Calculated properties

When the second transition state for cleavage of the Sc–N bond in the ScN cluster model Sc(OH)2(H2O)-NHSc(OH)2(H2O) by HF2⁻ in water (3 further explicit waters, etchant at 1 mol/L, a path on which the metal first binds the new group; at this point: Sc-F forms) is calculated with ωB97M-V/SMD//B3LYP-D4, the Wiberg bond index (WBI) for the Sc-N bond to the departing group is 0.52, the q_IAO(central Sc) is 1.44 e, the charge of the departing N atom in the intrinsic atomic orbital basis is -1.02 e and the Wiberg index for the partially formed Sc-F bond is 0.09.

When a rearranged OH-bearing amorphous SiO2 slab with 2.8 Cl atoms per nm² in place of OH (1.45 nm² cell) is calculated with r²SCAN+rVV10 (remark: a rebuilt layer, which a real surface needn't reach; one patch of a glass that a learned potential made), the HOMO level of the slab's upper half relative to vacuum is -8.35 eV and the lowest unoccupied eigenvalue of the upper half of the slab, aligned to the vacuum level is -2.30 eV.